The ($\mathrm{Si_{Al}}$–$\mathrm{V_{N}}$) defect complex in w-aluminum nitride (charge -3, spin 1/2, about Cs symmetry, nucleus: Al with 3 N at 1.91 to 1.93 Å and 1 Si at 2.33 Å, 2.33 Å from the atom with the most spin, mean of 2 alike) was studied in r2SCAN on HSE06 geometries (remark: the isotropic part lacks core polarization), where its isotropic ²⁷Al hyperfine coupling a equals 85.0 MHz and its axial ²⁷Al hyperfine coupling b (A∥ = a + 2b) equals 8.78 MHz.
$\mathrm{Rh_{Al}}$ in alpha-aluminum oxide in #167 (charge -3, spin 1/2, about C1 symmetry, nucleus: Al with 6 O at 1.77 to 2.04 Å, 3.02 Å from the atom with the most spin) was studied in PBEsol on HSE06 geometries (remark: this charge is never the stable one; the isotropic part lacks core polarization), where its isotropic ²⁷Al hyperfine coupling a equals 7.99 MHz and its axial ²⁷Al hyperfine coupling b (A∥ = a + 2b) equals 0.81 MHz.